tetragonal SrTaCu2As3 (space group No. 136)
functional: r²SCAN
atomic volume: 22 Å3/atom

monoclinic Sr2DyOsO6 (space group No. 12), (11-1) face
functional: r²SCAN
E_surf: 1.3 J/m²

type-I clathrate Ba4Si23
functional: r²SCAN
atomic volume: 21 Å3/atom

marinite lithium manganese sulfate
functional: HSE06
calculated band gap: 6.4 eV

trigonal CoPd2O2 (space group No. 164)
functional: r²SCAN
maximum local magnetic moment: 0.54 μ_B
spontaneous magnetization: 0.30 T
Fermi-level spin polarization magnitude: 11 %
energy gain of the FM state over the most stable alternative spin configuration: 36.1 meV per magnetic atom

tetragonal Sr3Ti2VN6 (space group No. 129)
functional: r²SCAN
atomic volume: 14 Å3/atom

cubic Ti7SiN8 (space group No. 225)
functional: r2SCAN+DMFT at 600 K, paramagnetic
effective mass enhancement from dynamical mean-field theory: 1.20
Sommerfeld coefficient γ per formula unit from DMFT: 20.0 mJ/(mol K²)
largest equal-time local moment along one axis in DMFT: 1.56 μ_B
largest PM-state long-lived site magnetic moment along one axis calculated with DMFT: 0.30 μ_B
calculated paramagnetic-phase band gap from dynamical mean-field theory: 0.0 eV

hexagonal Nb3S4 (space group No. 186)
functional: r2SCAN+rVV10
average voltage vs. Li down to 0.05 V: 1.12 V
Li storage capacity down to 0.05 V: 527 mAh/g
volumetric change when discharged against lithium to a 0.05 V cut-off: 90 %

tetragonal Cu2Au6Al (space group No. 136)
functional: r²SCAN
atomic volume: 16 Å3/atom

triclinic Ag4MnO3S (space group No. 1)
functional: r2SCAN+rVV10
atomic volume: 15 Å3/atom

hexagonal Pa2CoAl3 (space group No. 194), nonmagnetic calculation
functional: r²SCAN
atomic volume: 18 Å3/atom

SrTiF6 (space group P42/mcm)
functional: r²SCAN
density ρ: 3.70 g/cc
formation energy with respect to competing phases: -72 meV atom⁻¹
E_coh per atom: 5.39 eV/atom

tetragonal RbNa(NO3)2 (space group No. 122)
functional: r²SCAN
atomic volume: 17 Å3/atom

monoclinic Ta4SnAs5 (space group No. 12)
functional: r2SCAN+rVV10
density ρ: 10.74 g/cc
formation energy with respect to competing phases: 64 meV atom⁻¹
E_coh per atom: 5.71 eV/atom
density of states at the Fermi level: 0.21 per eV per atom

trigonal YMnScAlO6 (space group No. 157)
functional: r2SCAN, by a search for non-collinear orders
net magnetic moment (non-collinear calculation): 0.00 μB per formula unit

Lu3Co13B2 (space group Cmmm)
functional: r²SCAN
formation energy: -0.2 eV/atom

tetragonal NaV4O8 (space group No. 82)
functional: r2SCAN+U
magnetic moment per atom: 0.4 μB per atom

orthorhombic KNiSb (space group No. 63)
functional: r²SCAN
magnetic moment per atom: 0.0 μB per atom

orthorhombic NaCu2O2 (space group No. 62)
functional: r2SCAN+U
magnetic moment per atom: 0.0 μB per atom

tetragonal cuprous ferrite (space group No. 119)
functional: HSE06
calculated band gap: 2.5 eV
experiment: CuFeO2 (delafossite, R-3m): band gap = 1.5 eV (indirect, approximate)

rhombohedral Ga2Ge7 (space group No. 166)
functional: PBEsol
magnetic moment per atom: 0.0 μB per atom

triclinic SnWSe5 (space group No. 1)
functional: r2SCAN+rVV10
density ρ: 6.63 g/cc
formation energy with respect to competing phases: 28 meV atom⁻¹

hexagonal tungsten tetraboride (space group No. 194), (10-11) face
functional: r²SCAN
workfunction: 5.1 eV

rhombohedral LiSr3OsO6 (space group No. 167)
functional: r²SCAN
maximum local magnetic moment: 1.34 μ_B
spontaneous magnetization: 0.00 T
energy gain of the FM state over the most stable alternative spin configuration: -40 meV per magnetic atom

ZrWN2 (space group P21/m)
functional: r²SCAN
atomic volume: 11 Å3/atom

Sn2Ge (space group C2/m), (312) surface
functional: r²SCAN
workfunction: 4.2 eV

CdAuS2 (space group Cmmm)
functional: r²SCAN
density ρ: 7.68 g/cc
E_coh per atom: 2.98 eV/atom
density of states at the Fermi level: 0.051 per eV per atom

PdTa2O7 (space group Pnma)
functional: r2SCAN+rVV10
formation energy: -2.3 eV/atom

tetragonal niobium phosphide (space group No. 109)
functional: r²SCAN
density ρ: 6.44 g/cc
formation energy with respect to competing phases: -166 meV atom⁻¹
E_coh per atom: 6.02 eV/atom
density of states at the Fermi level: 0.05 per eV per atom
experiment: density = 6.5 g/cm³ (tetragonal, 298 K)

monoclinic La2CoSnO6 (space group No. 14)
functional: r2SCAN+U+rVV10
formation energy: -2.8 eV/atom

orthorhombic calcium metasilicate (space group No. 74), (130) face
functional: r²SCAN
E_surf: 1.0 J/m²

rhombohedral FeRh3Bi12 (space group No. 148)
functional: r2SCAN+rVV10
magnetic moment per atom: 0.0 μB per atom